First-principles data

r2SCAN+D3(BJ) run on monoclinic AlPS4 in C2/m, neutral vacancy on the S sublattice (3-fold site), 48 atoms per supercell finished: largest shift of a host atom = 0.438 Å
r2SCAN run on trigonal Ti3AgS6 in P-31c, neutral Ti self-interstitial, 40 atoms per supercell finished: largest shift of a host atom = 0.205 Å
r2SCAN run on tetragonal Sr2AgZn4Ga3 in P-4m2, neutral Zn self-interstitial, 30 atoms per supercell finished: largest shift of a host atom = 0.934 Å
r2SCAN run on hexagonal ScInAl in P-6m2, neutral vacancy on the Al sublattice, 36 atoms per supercell finished: largest shift of a host atom = 0.278 Å
r2SCAN run on tetragonal Fe4CoAl5 in P4/mmm, neutral O interstitial defect, 40 atoms per supercell (remark: doubtful) finished: largest shift of a host atom = 0.449 Å
r2SCAN run on trigonal Hf5Si4 in P-31m, neutral O interstitial defect, 54 atoms per supercell finished: largest shift of a host atom = 0.359 Å
HSE06 run on orthorhombic Li3NbO4 in Pmn2_1, neutral O self-interstitial, 32 atoms per supercell finished: largest shift of a host atom = 0.558 Å
r2SCAN run on monoclinic La2Zr2GeO9 in C2/m, neutral Zr-on-La antisite (14-fold site), 28 atoms per supercell finished: largest shift of a host atom = 0.854 Å
r2SCAN run on hexagonal LaZnSi in P6_3/mmc, neutral Zn self-interstitial, 24 atoms per supercell finished: largest shift of a host atom = 0.632 Å
r2SCAN run on orthorhombic BeCd4Te5 in Imm2, neutral vacancy on the Te sublattice (next to 1 Be), 30 atoms per supercell finished: largest shift of a host atom = 0.816 Å
r2SCAN run on tetragonal Ga2SSe2 in I4_1md, neutral Ga self-interstitial, 50 atoms per supercell finished: largest shift of a host atom = 0.491 Å
r2SCAN run on Ba2AuP in R-3m, neutral H interstitial, 28-atom cell finished: largest shift of a host atom = 0.129 Å